Lu3AsSe3 (No. 214) | DFT-r2SCAN | bulk modulus B: 57 GPa
Al2FrSbTe2 (001) (No. 115) | band alignment in G0W0 (on r2SCAN's bands) | IP (G0W0): 2.65 eV | EA (G0W0, most stable surface): 0.48 eV
α-BiMn | DFT-r2SCAN | D_calc: 9.01 g/cc | formation energy with respect to competing phases: -45 meV per atom | cohesive energy: 2.80 eV atom⁻¹ | N(EF): 0.38 per eV per atom [measured: density 9040 kg/m³ (NiAs type)]
LiF (Pnma) | DFT-r2SCAN | theoretical electronic band gap: 8.46 eV [measured: LiF (Fm-3m): band gap 13.6 eV (direct)]
V2TiO4 (201) (No. 65) | RPBE | RPBE ΔE_ads(*N): 0.15 eV
Re2W3Ta2Sc2 (No. 164) | r2SCAN+rVV10 | formation energy per atom: 0.02 eV atom⁻¹
Zr4GaSi3 (Cm) | DFT-r2SCAN | volume per atom: 18.0 Å^3/atom
Bi6PtLa12Se5 (No. 12) | r2SCAN+rVV10 | D_calc: 7.55 g/cc | formation energy with respect to competing phases: 37 meV per atom | cohesive energy: 5.24 eV atom⁻¹ | N(EF): 0.43 per eV per atom
LiHCO3 (P21) | r2SCAN+rVV10 | D_calc: 2.09 g/cc | formation energy with respect to competing phases: 9 meV per atom | cohesive energy: 5.01 eV atom⁻¹
Sn2AlCu2Li4BS10 (No. 17) | DD-r2SCANH with spin-orbit coupling | theoretical electronic band gap: 2.87 eV
NiCo2Ge7 (No. 139) | DFT-r2SCAN | D_calc: 7.71 g/cc | formation energy with respect to competing phases: 155 meV per atom | cohesive energy: 4.07 eV atom⁻¹ | N(EF): 0.47 per eV per atom
CrC16S7F48 (No. 8) | r2SCAN+rVV10 | formation energy per atom: -1.20 eV atom⁻¹
Ti3SnO8 (P2) | DFT-r2SCAN | formation energy per atom: -2.94 eV atom⁻¹
CaBaCsH3S (No. 107) | DFT-r2SCAN | modulus of rigidity (G): 12 GPa | tensile modulus: 30 GPa
La2PN (No. 166) | HSEsol | theoretical electronic band gap: 0.00 eV
PbW12V (No. 139) | DFT-r2SCAN | volume per atom: 16.7 Å^3/atom